tetragonal Co5Pd3N2 (space group I4/mmm, tetragonal) was studied in PET-OMat-S (machine-learned potential), where its V/N equals 11.5 Å³ per atom. monoclinic MnFe6 (space group C2/m, monoclinic) was studied in MEAM (force field) (remark: without LO-TO splitting), where its top zone-centre optical mode equals 237 cm⁻¹. A two-dimensional crystal of ordered Hf0.5Zr0.5Se3 was studied in r²SCAN (remark: doubtful), where its E_vac − E_VBM equals 5.59 eV. Within rev-vdW-DF2, a two-dimensional crystal of trigonal Sc2Ge2Se5 (space group P-3m1, trigonal) (number of layers: 1) is found to have an E_form of -1.01 eV per atom. Experimentally, bulk BN (phase not stated) has a band gap of 6.0 eV. A (10-10)-oriented surface of wurtzite BN (thickness t = 8.9 Å) was studied in GGA-PBE, where its calculated electronic band gap equals 3.75 eV. Within SevenNet-0 (machine-learned potential), a (0001)-oriented surface of α-quartz GeO2 (space group P3221, trigonal) (thickness t = 5.6 Å) is found to have a specific surface energy of 1.55 J/m^2. Within LDA, a (100)-oriented surface of lautite (CuAsS) (thickness t = 16.9 Å) is found to have an E_vac − E_VBM of 4.56 eV. Ta substituting for V in VCo2Sn (space group Fm-3m) (1 in 8) was studied in GGA-PBE, where its cell spin magnetic moment equals 23.92 μB and its highest spin moment of any atom equals 1.130 μB.